Calculated properties

Q: What does HISS give for the (001) surface of ScBiO3 (P21/c) (3.8 Å film)?
A: The ionization potential (IP) is 7.15 eV.